DFT results

At the DFT-PBEsol level, monoclinic Sc₂AlO₃(BO₃) [C2/m] shows a density of 3.44 g/cm³.

At the DFT-r2SCAN level, Pd2BiSb [P-6m2] shows a density of 10.42 g/cm³, an E_hull (compound itself excluded from the hull) of 12 meV/atom, an E_coh of 3.61 eV/atom and a N(EF) of 0.44 per eV per atom.

At the DFT-r2SCAN level, YPd4In3 [Im-3m] shows a density of 9.68 g/cm³, an E_hull (compound itself excluded from the hull) of 72 meV/atom, an E_coh of 4.13 eV/atom and a N(EF) of 0.43 per eV per atom.

At the DFT-r2SCAN level, Rb2TiO3 [I4mm] shows a density of 4.11 g/cm³, an E_hull (compound itself excluded from the hull) of 181 meV/atom and an E_coh of 4.89 eV/atom.

At the DFT-r2SCAN level, rhombohedral CuInTiO₄ [R3m] shows a density of 5.24 g/cm³, an E_hull (compound itself excluded from the hull) of 160 meV/atom, an E_coh of 5.23 eV/atom and a N(EF) of 0.17 per eV per atom.

According to DFT-r2SCAN, monoclinic Li₃MgTaO₅ [Cm] has a density of 5.44 g/cm³, an E_hull (compound itself excluded from the hull) of 14 meV/atom and an E_coh of 5.61 eV/atom.

According to DFT-PBE, cubic YPd [Pm3̄m] has a density of 7.46 g/cm³, an E_hull (compound itself excluded from the hull) of 33 meV/atom, an E_coh of 4.83 eV/atom and a N(EF) of 0.62 per eV per atom.

At the DFT-r2SCAN level, orthorhombic InHS₂ [Pmn2₁] shows a density of 3.76 g/cm³.

At the r²SCAN+rVV10 level, trigonal YBeCl [P3̄m1] shows a density of 3.46 g/cm³, an E_hull (compound itself excluded from the hull) of 50 meV/atom, an E_coh of 4.45 eV/atom and a N(EF) of 0.57 per eV per atom.

At the DFT-r2SCAN level, cubic BaPtGe [P2₁3] shows a density of 8.59 g/cm³, an E_coh of 4.89 eV/atom and a N(EF) of 0.21 per eV per atom.

At the r²SCAN+rVV10 level, orthorhombic NaCaTaSeS₃ [Pnma] shows a density of 3.73 g/cm³ and an E_coh of 4.87 eV/atom.

At the DFT-r2SCAN level, orthorhombic Sr₃In₁₁ [Immm] shows a density of 6.36 g/cm³, an E_hull (compound itself excluded from the hull) of 7 meV/atom, an E_coh of 2.69 eV/atom and a N(EF) of 0.38 per eV per atom.

At the DFT-r2SCAN level, orthorhombic Th₃AlN [Cmcm] shows a density of 10.09 g/cm³, an E_hull (compound itself excluded from the hull) of 90 meV/atom, an E_coh of 6.00 eV/atom and a N(EF) of 0.80 per eV per atom.

At the DFT-r2SCAN level, BaCu2O2 [Fmmm] shows a density of 6.62 g/cm³, an E_hull (compound itself excluded from the hull) of 112 meV/atom and an E_coh of 4.48 eV/atom.

According to r²SCAN+D4, tetragonal CuAlBr₄ (copper(I) tetrabromoaluminate) [P4̄2c] has a density of 4.01 g/cm³ and an E_hull (compound itself excluded from the hull) of -18 meV/atom.

At the r²SCAN+rVV10 level, rhombohedral LiTaO₃ (lithium tantalate) [R3̄c] shows a density of 7.45 g/cm³, an E_hull (compound itself excluded from the hull) of 18 meV/atom and an E_coh of 6.67 eV/atom. In experiments on LiTaO3 (R3c), the density is 7.3 g/cm³.

According to DFT-r2SCAN, hexagonal SrLaBr₅ [P6₃/m] has a density of 4.70 g/cm³, an E_hull (compound itself excluded from the hull) of 14 meV/atom and an E_coh of 4.11 eV/atom.

At the DFT-r2SCAN level, Zr5Si3N [P63/mcm] shows a density of 6.04 g/cm³, an E_hull (compound itself excluded from the hull) of -4 meV/atom, an E_coh of 6.42 eV/atom and a N(EF) of 0.36 per eV per atom.

At the r²SCAN+rVV10 level, trigonal In₂Te [P3̄m1] shows a density of 5.75 g/cm³, an E_hull (compound itself excluded from the hull) of 81 meV/atom, an E_coh of 2.81 eV/atom and a N(EF) of 0.21 per eV per atom. When In2Te (phase not stated) is measured, the density is 6.47 g/cm³.

At the DFT-r2SCAN level, tetragonal V₈H₃ [I4̄m2] shows a density of 5.97 g/cm³, an E_hull (compound itself excluded from the hull) of 26 meV/atom, an E_coh of 4.16 eV/atom and a N(EF) of 0.89 per eV per atom.

At the r²SCAN+rVV10 level, CsHBr2 [I4/mcm] shows a density of 3.65 g/cm³, an E_hull (compound itself excluded from the hull) of -5 meV/atom and an E_coh of 2.71 eV/atom.

At the r²SCAN+rVV10 level, cubic ZrCu₂Hg [Fm3̄m] shows a density of 11.03 g/cm³, an E_hull (compound itself excluded from the hull) of 27 meV/atom, an E_coh of 3.92 eV/atom and a N(EF) of 0.34 per eV per atom.

At the DFT-r2SCAN level, orthorhombic ZrNBr (zirconium nitride bromide) [Pmmn] shows a density of 4.57 g/cm³, an E_hull (compound itself excluded from the hull) of 21 meV/atom and an E_coh of 5.82 eV/atom.

At the DFT-r2SCAN level, trigonal LiCoS₂ [P3̄m1] shows a density of 3.81 g/cm³, an E_hull (compound itself excluded from the hull) of -4 meV/atom and an E_coh of 3.95 eV/atom.

At the r²SCAN+rVV10 level, monoclinic SrSc₂Po₄ [P2/c] shows a density of 6.73 g/cm³, an E_hull (compound itself excluded from the hull) of 29 meV/atom and an E_coh of 4.15 eV/atom.

According to DFT-r2SCAN, trigonal PdTeSe [P3m1] has a density of 7.70 g/cm³, an E_hull (compound itself excluded from the hull) of 7 meV/atom, an E_coh of 3.29 eV/atom and a N(EF) of 0.42 per eV per atom.

At the DFT-r2SCAN level, cubic HfTaRu₂ [Fm3̄m] shows a density of 14.37 g/cm³, an E_coh of 7.32 eV/atom and a N(EF) of 0.762 per eV per atom.

At the r²SCAN+rVV10 level, orthorhombic PdO₂ (palladium dioxide) [Pnnm] shows a density of 7.41 g/cm³, an E_hull (compound itself excluded from the hull) of -34 meV/atom and an E_coh of 3.89 eV/atom. Measurements on PdO2 (rutile, P42/mnm) find a density of 7.44 g/cm³ (powder, pycnometric).

At the r²SCAN+rVV10 level, orthorhombic SCl₄ (sulfur tetrachloride) [Cmmm] shows a density of 2.55 g/cm³, an E_hull (compound itself excluded from the hull) of 221 meV/atom and an E_coh of 1.79 eV/atom.

According to r²SCAN+rVV10, cubic Mg₃NCl₃ [Pm3̄m] has a density of 2.78 g/cm³ and an E_coh of 3.53 eV/atom.

According to DFT-r2SCAN, tetragonal La₂PdIn₈ [P4/mmm] has a density of 7.70 g/cm³, an E_hull (compound itself excluded from the hull) of -1 meV/atom, an E_coh of 3.41 eV/atom and a N(EF) of 0.43 per eV per atom.

At the DFT-r2SCAN level, orthorhombic Zr₂TiMoGa₂ [Immm] shows a density of 7.16 g/cm³, an E_hull (compound itself excluded from the hull) of 15 meV/atom, an E_coh of 5.08 eV/atom and a N(EF) of 0.72 per eV per atom.